Simulation summary

Formula, Space group, System, Method, Electron affinity χ [eV]
GaAlN2, Pmn21, "(100) surface, 9.5 Å film", HSE06@PBE, 3.2